Within PBEsol ΔSCF on r²SCAN+rVV10 geometries, a C atom (in C4H12HfO4; bonded to 3 H and O; C-O 1.45 Å) of reacted Hf(OMe)4 (split into C3H9HfO3 (on O) and CH3O (on Si)) on amorphous SiO2 with 4.1 F per nm² (coverage 0.69 per nm²) (remark: its lab check passed, but had no case like this; one small patch, and a learned potential made the glass; the surface is metastable, as it has a lower form; other products may be lower) is found to have a C 1s BE (vs. E_vac of the adsorbate-free surface, one-point calibration to experiment) of 292.07 eV.